First-principles data

* Ta4Nb2C3 (P31m), neutral Ta interstitial, 27-atom cell: hybrid DFT (HSE06) DOS near EF (about ±0.4 eV) 0.276 states/eV per atom
* Be₄Sn₄P₄Bi₃Sb (#1): hybrid DFT (HSE06) theoretical energy gap 0.44 eV
* Ag₅ZrMg₄(110) (#123), 8.9 Å thick film: HSE12s theoretical energy gap 0.00 eV
* Rh₇Mg₄As₆ (#229), neutral point defect Mg_As, 34-atom supercell: hybrid DFT (HSE06) DOS near EF (about ±0.4 eV) 0.226 states/eV per atom
* Al₆P₅As (#21), point defect Zn_Al (next to 1 As and 3 P), site fraction 1/24: MACE-MPA-0 (machine-learned potential) substitution energy E_sub 0.73 eV
* Pt3Ag2 (P1), neutral Ag vacancy (site 2 of 4), 30-atom cell: DFT (r2SCAN) mean outward relaxation of the nearest neighbours around the defect -0.051 angstrom, maximum host-atom displacement Δr_max 0.172 angstrom
* WSTe, neutral point defect W_Te in a sheet, 48-atom supercell: HISS (remark: doubtful) IP 5.87 eV
* zinc silicon nitride (#160), neutral point defect Si_Zn, supercell size: 28 atoms, reference: pure elements: DFT (LDA) (remark: doubtful: it includes the strain energy of another functional's geometry) E_f -0.95 eV
* Pt₃HfMg₂(101̄0) (#164), 3.9 Å thick film: rev-vdW-DF2 (remark: doubtful) DOS near EF (about ±0.2 eV) 0.261 states/eV per atom
* hcp yttrium, point defect Ta_Y, site fraction 1/36: TM DOS near EF (about ±0.4 eV) 1.650 states/eV per atom
* RhRuSrP₂ (#119), point defect Zr_Sr, site fraction 1/5: DFT (r2SCAN) DOS near EF (about ±0.4 eV) 0.397 states/eV per atom
* Al₃Ga₄InN₈ (#156), neutral point defect Vac_Al (site 1 of 3), 48-atom supercell: PBE0 (remark: doubtful) theoretical largest eigenvalue gap in the neighborhood of the Fermi level 1.123 eV
* palladium(II) selenite, point defect P_O (3-fold site) in a sheet, site fraction 1/18: hybrid DFT (HSE06) (remark: doubtful: it relaxed to a cell whose proportions differ from the given one's by over 8%) theoretical largest eigenvalue gap in the neighborhood of the Fermi level 2.184 eV, theoretical energy gap between occupied and unoccupied states 2.184 eV, total magnetization of the cell 1 μ_B, highest spin moment of any atom 0.163 μ_B
* Zn₂SnMgO₄ (#8): HSE12 effective mass of electrons 0.60 m0
* ScYO₄ (#8): HISS theoretical energy gap 6.29 eV
* BaRhF6 (R-3m): DFT (r2SCAN) (remark: doubtful: the cell's symmetry or starting geometry may have kept it from a lower structure) DOS near EF (about ±0.4 eV) 0.476 states/eV per atom, spin polarization ratio near the Fermi energy -89.56 %